First-principles data

| compound | symmetry | case | method | remark | slope of the defect formation energy versus biaxial strain in the (110) plane (tensile positive) [meV/%] | formation energy change per unit tensile strain under [100] uniaxial stress [meV/%] |
|---|---|---|---|---|---|---|
| Nb | Im-3m | P on Nb's site | DFT-PBEsol | this method makes the host too soft in shear; this method missed its lab check | 39 | 24 |